DFT results

DFT (r2SCAN) run on Mg2Mn3AlS8 in C2/m finished: magnesium electric field gradient (Vzz) = 0.48 ×10²¹ V/m², ηQ(Mg) = 0.09, magnitude of the Mg quadrupole coupling constant = 2.31 MHz, highest ν_NQR(Mg) = 0.691 MHz, aluminum electric field gradient (Vzz) = -0.88 ×10²¹ V/m², ηQ(Al) = 0.23